Computed values

TbPuPBr$_2$ [P3m1, No. 156]; HSE06 (remark: 4f levels left out); theoretical VBM–CBM gap 0.00 eV
LiTlZrSe$_3$ [P2$_1$/m, No. 11]; r²SCAN+rVV10; minimum lithium–selenium bond distance d$_{min}$ 2.49 Å; minimum zirconium–selenium bond distance d$_{min}$ 2.61 Å; minimum thallium–selenium bond distance d$_{min}$ 3.27 Å
C$_{12}$H$_{16}$N$_6$Zn [Fddd, No. 70]; r²SCAN+rVV10; 3d-projected electron count per Zn site in the occupied bands 9.9; VBM-referenced center of mass of the occupied Zn 3d partial DOS -5.14 eV; 2p-projected electron count per C site in the occupied bands 2.7; VBM-referenced center of mass of the occupied C 2p partial DOS -5.31 eV; 2p-projected electron count per N site in the occupied bands 4.0; VBM-referenced center of mass of the occupied N 2p partial DOS -4.27 eV
CsNa$_2$Li$_4$B$_7$O$_{14}$ [P$\bar{1}$, No. 2]; r2SCAN; bulk-to-shear modulus ratio 2.04; longitudinal acoustic velocity 5.89 km s⁻¹; shear wave velocity 3.21 km s⁻¹; average elastic wave velocity v$_m$ 3.58 km s⁻¹; characteristic Debye temperature Θ 481 K; lower limit of lattice thermal conductivity 1.4 W m-1 K-1
SrMg$_2$AuZn [I4mm, No. 107]; r2SCAN; ε$_1$ at 633 nm -13; imaginary permittivity ε″ at 633 nm 10
zinc diphosphide (ZnP$_2$) [Pna2$_1$, No. 33]; r2SCAN; 3d-projected electron count per Zn site in the occupied bands 10; VBM-referenced center of mass of the occupied Zn 3d partial DOS -6.68 eV; 3p-projected electron count per P site in the occupied bands 3.8; VBM-referenced center of mass of the occupied P 3p partial DOS -3.44 eV
Ti3Ni2IrGa3 [P-62m]; r2SCAN; average Bader volume per Ti atom 10.3 Å3; average Bader volume per Ni atom 16.1 Å3; average Bader volume per Ir atom 20.3 Å3; average Bader volume per Ga atom 14.6 Å3
Sr$_2$AuGaN [P2$_1$/m, No. 11]; r2SCAN; N_4d(E$_F$) of Sr in states/(eV·Sr atom) 0.57; N_5d(E$_F$) of Au in states/(eV·Au atom) 0.067; N_4s(E$_F$) of Ga in states/(eV·Ga atom) 0.11; N_4p(E$_F$) of Ga in states/(eV·Ga atom) 0.70; N_2p(E$_F$) of N in states/(eV·N atom) 0.42
Y$_2$CoRuGa [Imm2, No. 44]; r2SCAN; formation energy -0.41 eV atom⁻¹
Ca$_4$IrCu [C2/c, No. 15]; r2SCAN; formation energy -0.21 eV atom⁻¹
SrIrAgGe [P4/nmm, No. 129]; r2SCAN; wavelength at the reflectance minimum 490 nm; reflectance at the dip 38 %
Rh3Pt4 [Immm]; r2SCAN; saturation magnetization 0.35 T; spin polarization at the Fermi level 20 %
Mg6IrBi2 [P-62m]; r2SCAN; ε$_2$ at 0.5 eV excluding the intraband (Drude) term 35; ε$_2$ at 0.75 eV excluding the intraband (Drude) term 24; ε$_2$ at 1 eV excluding the intraband (Drude) term 12; ε$_2$ at 1.25 eV excluding the intraband (Drude) term 11; ε$_2$ at 1.5 eV excluding the intraband (Drude) term 13; ε$_2$ at 2 eV excluding the intraband (Drude) term 19
Sr$_2$PtIn [Amm2, No. 38]; r2SCAN; ε$_2$ at 3 eV excluding the intraband (Drude) term 6.8; ε$_2$ at 5 eV excluding the intraband (Drude) term 3.5
BaAl$_{11}$ [I4$_1$/amd, No. 141]; r2SCAN; ħω_p (intraband, unscreened) 5.59 eV; minimum principal-axis bare plasma energy ħω_p,min 5.33 eV; energy of the lowest-lying plasmon 13.21 eV; plasmonic FOM (−Re ε/Im ε) at 633 nm 1.5; solar absorptance α$_s$ (opaque) 16 %; visible light transmittance of a 10 nm film 12 %
Li$_4$PbMnO$_6$ [C2, No. 5]; r²SCAN+U; 11 component of the elastic stiffness tensor in Voigt notation 225 GPa; 12 component of the elastic stiffness tensor in Voigt notation 74.9 GPa; 13 component of the elastic stiffness tensor in Voigt notation 36.2 GPa; 22 component of the elastic stiffness tensor in Voigt notation 182 GPa; 23 component of the elastic stiffness tensor in Voigt notation 29.8 GPa; 33 component of the elastic stiffness tensor in Voigt notation 180 GPa
iodine trifluoride (IF$_3$) [Pnma, No. 62]; r²SCAN+rVV10; mean Bader effective charge Q$_B$ of I 1.97 e; mean Bader effective charge Q$_B$ of F -0.66 e
InTi3Te6 [P21/m]; r²SCAN+rVV10; mean Bader effective charge Q$_B$ of In 0.60 e; mean Bader effective charge Q$_B$ of Ti 1.46 e; mean Bader effective charge Q$_B$ of Te -0.83 e
Mg2Mn3O8 [R-3m]; r²SCAN+U; density of states effective mass for electrons 2.3 m_e; effective density of states at the conduction band edge at 300 K 8.6e+19 cm^-3; E(next same-spin CB) − E(lowest CB) 0.26 eV; energy separation to the opposite-spin conduction band minimum 0.32 eV; effective mass of holes 2.9 m_e; valence band DOS mass 4.6 m_e
Sr$_2$CrNpO$_6$ [P$\bar{1}$, No. 2]; r²SCAN+U; mean Bader effective charge Q$_B$ of Sr 1.62 e; mean Bader effective charge Q$_B$ of Cr 1.89 e; mean Bader effective charge Q$_B$ of Np 2.61 e; mean Bader effective charge Q$_B$ of O -1.29 e
VCo$_2$Ni [P4/mmm, No. 123]; r2SCAN; σ$_{abs}$/V for a small spherical nanoparticle in water at λ = 400–700 nm 7.1 μm²/μm³; σ$_{abs}$/V for a small spherical nanoparticle in water at λ = 700–1350 nm 2.1 μm²/μm³
Cu$_3$Ta$_8$S$_{24}$ [Pm, No. 6]; r2SCAN; 3d-projected electron count per Cu site in the occupied bands 9.6; Cu 3d-band center vs. E$_F$ (occupied states) -3.20 eV; 5d-projected electron count per Ta site in the occupied bands 3.7; 3p-projected electron count per S site in the occupied bands 4.4; S 3p-band center vs. E$_F$ (occupied states) -4.34 eV
Ra$_2$NpN$_3$ [Cmme, No. 67]; r2SCAN; largest sphere-integrated spin magnetic moment 1.33 μB
LaRhPtIn$_2$ [P4/nmm, No. 129]; r2SCAN; electric field gradient (EFG) V$_{zz}$ at lanthanum nuclei 1.94 ×10²¹ V/m²; quadrupole asymmetry parameter for lanthanum 0.00; unsigned quadrupole coupling constant (QCC) of La 9.68 MHz; max. NQR freq. (La) 2.07 MHz; electric field gradient (EFG) V$_{zz}$ at rhodium nuclei 5.78 ×10²¹ V/m²; quadrupole asymmetry parameter for rhodium 0.00
W3CrB4 [Amm2]; r2SCAN; magnetic moment per atom 0.23 Bohr magnetons per atom
Ir5In2B4 [Cm]; r2SCAN; σ$_{abs}$/V for a small spherical nanoparticle in water at λ = 400–700 nm 10 μm²/μm³; σ$_{abs}$/V for a small spherical nanoparticle in water at λ = 700–1350 nm 4.5 μm²/μm³
NiSn4 [P4/mmm]; r2SCAN; 3d-projected electron count per Ni site in the occupied bands 8.9; Ni 3d-band center vs. E$_F$ (occupied states) -2.25 eV; 5s-projected electron count per Sn site in the occupied bands 1.5; Sn 5s-band center vs. E$_F$ (occupied states) -7.44 eV; 5p-projected electron count per Sn site in the occupied bands 2.5; Sn 5p-band center vs. E$_F$ (occupied states) -3.60 eV
CaLa$_2$Ni$_8$Pt [R$\bar{3}$m, No. 166]; r2SCAN; saturation magnetization 0.12 T; spin polarization at the Fermi level -51 %
Sr$_2$PdPt$_4$Al$_3$ [P$\bar{4}$m2, No. 115]; r2SCAN; minimum platinum–aluminum bond distance d$_{min}$ 2.46 Å; minimum palladium–platinum bond distance d$_{min}$ 2.67 Å; minimum strontium–platinum bond distance d$_{min}$ 3.17 Å
Ac$_5$As$_2$O$_{10}$Cl [C2/m, No. 12]; r2SCAN; hull distance 0.0 meV atom⁻¹; cohesive energy per atom 6.05 eV atom⁻¹; mass per unit volume 7.43 g/cm³; ΔH$_f$ (incl. SOC) -3.099 eV atom⁻¹
wurtzite-stannite Cu2HgGeS4 [Pmn21]; HSE06; theoretical E$_g$ (direct) 1.19 eV; theoretical band gap with SOC 1.18 eV; theoretical direct band gap with SOC 1.18 eV [experiment: band gap = 1.6 eV (high-temperature orthorhombic)]
Fe-langasite Sr$_3$Fe$_3$SbSi$_2$O$_{14}$; r²SCAN+U; electric field gradient (EFG) V$_{zz}$ at strontium nuclei -2.42 ×10²¹ V/m²; quadrupole asymmetry parameter for strontium 0.99; unsigned quadrupole coupling constant (QCC) of Sr 17.9 MHz; max. NQR freq. (Sr) 2.73 MHz; electric field gradient (EFG) V$_{zz}$ at iron nuclei -6.53 ×10²¹ V/m²; quadrupole asymmetry parameter for iron 0.12